HSE06 ΔSCF on r2SCAN+rVV10 geometries predicts that a surface O atom (bonded to H and 2 Al, and to Ga of the adsorbate; donating 2 H bonds to O; level with the adsorbate-free surface's top heavy atom) beside intact adsorbed GaF3 on surface-hydroxylated (0001) α-Al$_2$O$_3$ (areal density of bridging OH = 15.3 nm⁻²) (at a coverage of 0.73/nm²) (remark: its lab check passed, but had no case like this) has a core-level O 1s binding energy (from the vacuum level of the adsorbate-free surface, calibrated to one measured line) of 536.97 eV and a core-level O 1s binding-energy shift (relative to the substrate's own line) of 2.82 eV.
rev-vdW-DF2 predicts that SiH$_3$SiH$_2$ on Si-terminated C54 TiSi$_2$(111) with preadsorbed CH$_3$CH(CH$_3$)O (4.4 nm⁻²) (surface cell area 1.36 nm²) (remark: the surface itself rearranges; the layer rearranges into a higher form than its reference, and a lower one may exist; an adsorbed state may be short-lived; the layer has a lower arrangement that the search missed; the search may have missed a lower arrangement of the layer) has a shortest bond from adsorbate Si to surface Si of 2.40 Å, a Si-H bond length within the adsorbate of 1.50 Å and a Si-Si bond length within the adsorbate of 2.38 Å.
r2SCAN+rVV10 gives one He atom in Al$_3$O$_3$N (amorphous) (most stable site in a single supercell, center 2.26 Å from the nearest unperturbed host atom, shortest guest–host distance d(He–O) = 2.35 Å, static) (remark: a learned potential made the glass) a Bader charge of He of -0.04 e, a largest displacement of an atom of the glass of 0.10 Å and a strain energy of the glass of 0.03 eV.
HSE06 predicts that a N substitutional paired with a B substitutional (N$_{\mathrm{Si}}$–B$_{\mathrm{Si}}$) in silicon-I (most stable geometry for each charge state) has a relaxation volume (charge 0) of -29.3 Å³, a slope of the formation energy with tensile biaxial strain in the (001) plane (charge 0) of 226 meV/%, a slope of the formation energy with tensile strain under uniaxial stress along [110] (charge 0, minimum over orientations) of 31 meV/% and a slope of the formation energy with tensile strain under uniaxial stress along [110] (charge 0, maximum over orientations) of 180 meV/%.
ωB97M-V//PBE0-D3(BJ) predicts that the gas-phase reaction SiF3(NMe2) → SiF2(NMe2) + F has a bond dissociation enthalpy at 298 K of 679.0 kJ/mol, a Gibbs energy of reaction at 298 K and 1 bar of 636 kJ/mol, a Gibbs energy of reaction at 500 K and 1 bar of 606 kJ/mol and a Gibbs energy of reaction at 700 K and 1 bar of 575 kJ/mol.
r2SCAN gives Rh5Ga2As [Pbam] (r2SCAN structure, axes c < a < b) a product ρλ of resistivity and mean free path (constant mean free path, along a) of 19.1 ×10⁻¹⁶ Ω m², a product ρλ of resistivity and mean free path (constant mean free path, along b) of 21.2 ×10⁻¹⁶ Ω m², a product ρλ of resistivity and mean free path (constant mean free path, along c) of 14.3 ×10⁻¹⁶ Ω m² and a product ρλ of resistivity and mean free path (constant mean free path, from the conductivity's mean over directions) of 17.7 ×10⁻¹⁶ Ω m².
rev-vdW-DF2//r2SCAN+rVV10 gives the reaction [C4H10O3P]H* + Hf(NMe2)4 → [C4H10O3P]Hf(NMe2)3* + HNMe2 (Hf(NMe2)4 = tetrakis(dimethylamido)hafnium) at a full inhibitor layer of butylphosphonic acid (bound by BuPO3H2 → PC4H10O3* + ½ H2; 5.4 per nm²), less one molecule per cell, on bare W(110) (1.48 nm² cell) (remark: not checked against measurements; a chelated product may be lower; a product has no bond to the surface, and might desorb; the reference layer relaxed to a lower form) a reaction energy (from the separated reactants to the adsorbed products) of 0.85 eV.
r2SCAN ΔSCF on r2SCAN+rVV10 geometries gives a C atom (bonded to 3 H and N; C-N 1.45 Å; one of 2 alike) of intact adsorbed Ti(NMe2)4 on clean NiAl(110) (at a coverage of 1.08/nm²) (remark: not checked against measurements; the hole is probably overscreened in this small cell; a charge-transfer final state, so the main line may lie higher) a core-level C 1s binding-energy shift (relative to C bonded to 3 H and N in gaseous Ti(NMe2)4, after adding the adsorbate-free surface's work function) of 0.39 eV and a final-state (screening) part of the C 1s shift (relative to C bonded to 3 H and N in gaseous Ti(NMe2)4, after adding the adsorbate-free surface's work function) of -1.44 eV.
ωB97X-D3(BJ) gives the reactant complex of the gas-phase oxidative addition RhCp(CO) + CH3CH2I → Rh(C2H5)CpI(CO) (spin-zero state) an entropy at 298 K and 1 bar relative to the separated reactants of -172.2 J/(mol K) and a total Hirshfeld charge on the first reactant's atoms of -0.18 e.
ωB97M-V//r2SCAN+rVV10 gives NMe3 adsorbed on 4H-SiC(0001), with one OH on each top Si atom (molecularly adsorbed at 1.02 per nm²) (remark: not checked against measurements; an idealized termination) an adsorption energy (negative if bound) of -0.59 eV.
PBEsol gives L12 NbRu$_3$ (geometry optimized at the r²SCAN level) a product ρλ of resistivity and mean free path (constant mean free path) of 4.84 ×10⁻¹⁶ Ω m².
ωB97M-V//ωB97X-D3(BJ) gives the gas-phase dissociation SrMe⁺ → Sr⁺ + CH3 (remark: not checked against measurements) a dissociation energy at 0 K of 2.04 eV.